Calculated properties

We ran r2SCAN+D3(BJ) on TiMoS$_4$ (space group P$\bar{6}$m2, no. 187) and found that its formation energy is -1.22 eV per atom.